At the DFT (r2SCAN) level, NaH [Fm-3m] shows a shallow-acceptor binding energy (hydrogenic effective-mass model) of 530.29 meV, a hydrogenic acceptor radius of 1.8 angstrom, an E_b (hydrogenic donor) of 149.98 meV, an effective donor Bohr radius a_D of 5.5 angstrom and a static permittivity ε_s in the screened Coulomb potential of a point charge of 8.6.

At the DFT (r2SCAN) level, cubic RbMgH₃ shows a shallow-acceptor binding energy (hydrogenic effective-mass model) of 191.19 meV, a hydrogenic acceptor radius of 4.2 angstrom, an E_b (hydrogenic donor) of 76.01 meV, an effective donor Bohr radius a_D of 10.6 angstrom and a static permittivity ε_s in the screened Coulomb potential of a point charge of 8.9.